First-principles data

BaCaAu2Ga2 in P-3m1 by r²SCAN => formation energy -0.71 eV atom⁻¹
Y3Ga4Ge2 in C2/m by r²SCAN => interband contribution to ε2 at 3 eV 16, interband contribution to ε2 at 5 eV 9.6
PbErCuS3 in Cmcm by r²SCAN => atomic volume 21.3 A^3/atom
LaY5Au4 in P4/mmm by r²SCAN => 5d orbital population per Au atom (occupied states) 9.6, barycentre of the filled part of the Au 5d band referenced to the Fermi energy -5.05 eV